Simulation summary

compound; system; theory; remark; result
amorphous phase of In-Ga-Zn-O with 2:1:1 cation stoichiometry; "O atom (neighbours Ga at 1.87 Å (which has 5 O), In at 2.09 Å (4 O), In at 2.19 Å (5 O); 1.52 Å from the defect) at an O vacancy (charge +2; the missing O was bonded to 2 In, 1 Ga and 1 Zn; nearest metals In at 2.1 Å, Zn at 2.4 Å, Ga at 2.4 Å, In at 2.7 Å and In at 3.5 Å), 1 eV smearing, energy calibration from the experimental ZnO peak position"; r²SCAN with a full core hole; "not checked against measurements; a learned potential made the glass; the structure isn't a minimum in HSE06"; "peak absorption cross section at the oxygen K edge (1st peak out of 4) 1.11 Mb; O K-edge absorption cross section at the 2nd of 4 peaks 0.64 Mb; σ_abs at the 3rd of 4 O K-edge peaks 0.64 Mb; cross section at the 4th of 4 maxima in the O K-edge XANES 0.48 Mb"
amorphous phase of In-Ga-Zn-O with 1:2:1 cation stoichiometry; "O atom (neighbours Ga at 1.82 Å (which has 4 O), In at 2.06 Å (4 O), In at 2.24 Å (5 O); 3.21 Å from the defect) at an O vacancy (charge +2; the missing O was bonded to 2 Ga and 1 Zn; nearest metals Zn at 2.1 Å, Ga at 2.7 Å, Ga at 2.9 Å, Ga at 3.3 Å and Ga at 3.3 Å), 1 eV smearing, energy calibration from the experimental ZnO peak position"; r²SCAN with half a core hole; "not checked against measurements; a learned potential made the glass; includes a lasting rearrangement of the glass"; "peak absorption cross section at the oxygen K edge (1st peak out of 2) 0.75 Mb; O K-edge absorption cross section at the 2nd of 2 peaks 1.08 Mb"
amorphous InGaZnO4 generated with a cooling rate of 270 K/ps; O atom (neighbours Zn at 1.92 Å (which has 4 O), In at 2.07 Å (5 O), In at 2.20 Å (6 O)), no defects, quench #1, broadening = 1 eV, energy calibrated to expt. ZnO peak; LAK with a full core hole on r²SCAN geometries; "not checked against measurements; a learned potential made the glass"; "peak absorption cross section at the oxygen K edge (1st peak out of 2) 1.07 Mb; O K-edge absorption cross section at the 2nd of 2 peaks 0.60 Mb"
amorphous Ga2O3 (a-Ga2O3); O atom (neighbours Ga at 1.83 Å (which has 4 O), Ga at 1.91 Å (5 O), Ga at 1.94 Å (5 O)), no defects, quench #3, broadening = 1 eV, energy calibrated to expt. ZnO peak; r²SCAN with a full core hole; "not checked against measurements; a learned potential made the glass"; "peak absorption cross section at the oxygen K edge (1st peak out of 3) 1.33 Mb; O K-edge absorption cross section at the 2nd of 3 peaks 0.72 Mb; σ_abs at the 3rd of 3 O K-edge peaks 0.85 Mb"
amorphous phase of In-Ga-Zn-O with 1:3:6 cation stoichiometry; O atom (neighbours Zn at 1.83 Å (which has 3 O), Zn at 1.90 Å (4 O), Zn at 1.96 Å (4 O)), no defects, quench #1, broadening = 1 eV, energy calibrated to expt. ZnO peak; LAK with a full core hole on r²SCAN geometries; "not checked against measurements; a learned potential made the glass"; "peak absorption cross section at the oxygen K edge (1st peak out of 3) 0.97 Mb; O K-edge absorption cross section at the 2nd of 3 peaks 0.75 Mb; σ_abs at the 3rd of 3 O K-edge peaks 0.49 Mb"
amorphous phase of In-Ga-Zn-O with 1:1:4 cation stoichiometry; O atom (neighbours Zn at 1.97 Å (which has 4 O), Zn at 1.99 Å (4 O), Zn at 2.01 Å (4 O), Zn at 2.03 Å (4 O)), no defects, quench #3, broadening = 1 eV, energy calibrated to expt. ZnO peak; LAK with a full core hole on r²SCAN geometries; "not checked against measurements; a learned potential made the glass"; "peak absorption cross section at the oxygen K edge (1st peak out of 2) 1.39 Mb; O K-edge absorption cross section at the 2nd of 2 peaks 0.46 Mb"
amorphous In2O3; "O atom (neighbours In at 2.04 Å (which has 4 O), In at 2.08 Å (6 O), In at 2.15 Å (5 O); 2.31 Å from the defect) at an O vacancy (charge 0; the missing O was bonded to 4 In; nearest metals In at 1.8 Å, In at 2.0 Å, In at 2.6 Å, In at 3.0 Å and In at 3.7 Å), 1 eV broadening, energy scale calibrated to ZnO's measured peak"; r²SCAN with half a core hole; "not checked against measurements; a learned potential made the glass; it may ionize in a larger cell"; "peak absorption cross section at the oxygen K edge (1st peak out of 4) 0.91 Mb; O K-edge absorption cross section at the 2nd of 4 peaks 0.88 Mb; σ_abs at the 3rd of 4 O K-edge peaks 0.83 Mb; cross section at the 4th of 4 maxima in the O K-edge XANES 0.81 Mb"
a-InZnO (In:Zn = 1:3); O atom (neighbours Zn at 1.93 Å (which has 4 O), Zn at 1.98 Å (4 O), Zn at 2.05 Å (5 O), In at 2.09 Å (6 O)), no defects, quench #1, broadening = 1 eV, energy calibrated to expt. ZnO peak; LAK with a full core hole on r²SCAN geometries; "not checked against measurements; a learned potential made the glass"; "peak absorption cross section at the oxygen K edge (1st peak out of 3) 0.81 Mb; O K-edge absorption cross section at the 2nd of 3 peaks 0.87 Mb; σ_abs at the 3rd of 3 O K-edge peaks 0.39 Mb"